DFT results

DFT (PBEsol) gives LuInOSe2 in P4/nmm a volume of 20 Å³/atom.

hybrid DFT (HSE06) gives FeRu2In in R-3m a volume of 15 Å³/atom.